Crystal  Symmetry  System  Functional  Remark  ΔHf [eV atom⁻¹]
PbB2O3F2  P31m  sheet, 1 layer  DFT (PBEsol)  doubtful: it includes the strain energy of another functional's geometry  -2.28
Na3Cu3P2Se8  P1, no. 1  -  PET-OMat-S+D3(BJ) (machine-learned potential)  -  -0.39